First-principles data

Si(110) slab with H atoms on the remaining surface sites, band of the antisymmetric deformation of GeH3 bonded to Ge (2 modes per cell) at the reacting site before the step GeH3* → GeH* + H2(g) (at two bonded surface atoms (Ge-GeH3 and Ge-H)), simulation cell of 1.3 nm² by DFT (PBEsol) (remark: not checked against measurements; rough, from few k-points) → infrared intensity per cell, sum of the two in-plane polarizations 130 km/mol
α-cristobalite SiO2(101) with 4.9 single silanols per nm², band of the Hf-O stretch of OH bonded to Hf (mixed with the motion of the slab's own bonds; the highest in wavenumber of 3 such; one mode per cell) at the reacting site before the step Hf-O-H* + HfCl4 → Hf-O-HfCl3* + HCl (earlier: HfCl4 binds at O-H and loses Cl as HCl, then H2O replaces the grafted group's Cl with OH, releasing HCl (three times)), 1.6 nm² cell by DFT (PBEsol) (remark: not checked against measurements; less sure, as it couples to atoms that were held; rough, from few k-points) → infrared intensity per cell, sum of the two in-plane polarizations 32 km/mol